DFT results

Task: estimate the DFT (r2SCAN) result for Mg4Pt2Ga3 (space group C2/m).
Answer: cell volume per atom 17.8 Å^3/atom

Q: What does r2SCAN+rVV10 give for UPb3Tl2Te6 (space group C2/m, no. 12)?
A: The cell volume per atom is 35.0 Å^3/atom.

Task: estimate the r2SCAN+rVV10 result for ZnCeTlTe3 (space group Cmcm, no. 63).
Answer: cell volume per atom 33.2 Å^3/atom

Task: estimate the DFT (r2SCAN) result for MoTi2Si6 (space group C222, no. 21).
Answer: cell volume per atom 13.7 Å^3/atom

Q: What does r2SCAN+rVV10 give for Bi2Ca3Sb (space group P63/mcm, no. 193)?
A: The cell volume per atom is 33.5 Å^3/atom.

Task: estimate the r2SCAN+U result for SrGaMoO5 (space group C2/c).
Answer: cell volume per atom 13.5 Å^3/atom

Q: What does DFT (r2SCAN) give for Au2La3Si4 (space group C2/m, no. 12)?
A: The cell volume per atom is 22.9 Å^3/atom.

Q: What does r2SCAN+U give for MgV4O20P4 (space group P-1, no. 2)?
A: The cell volume per atom is 11.3 Å^3/atom.

Q: What does DFT (r2SCAN) give for Pt3Rh3Sc2 (space group Pmmm, no. 47)?
A: The cell volume per atom is 15.2 Å^3/atom.

Q: What does DFT (r2SCAN) give for Zn2Mg9Ca3 (space group Immm, no. 71)?
A: The cell volume per atom is 25.1 Å^3/atom.

Task: estimate the DFT (r2SCAN) result for SrNiP (space group P213).
Answer: cell volume per atom 19.5 Å^3/atom

Task: estimate the DFT (r2SCAN) result for In5Ag5Ba2 (space group Pmmm, no. 47).
Answer: cell volume per atom 25.5 Å^3/atom

Task: estimate the r2SCAN+U+rVV10 result for NiTl3Cl6 (space group P21/c, no. 14).
Answer: cell volume per atom 26.0 Å^3/atom

Q: What does DFT (r2SCAN) give for Au2GaBi (space group R-3m)?
A: The cell volume per atom is 21.7 Å^3/atom.

Task: estimate the DFT (r2SCAN) result for Zr3CrAl3Ge2 (space group P-62m).
Answer: cell volume per atom 17.4 Å^3/atom

Q: What does DFT (r2SCAN) give for Sr6Sb2O11 (space group P1, no. 1)?
A: The cell volume per atom is 15.5 Å^3/atom.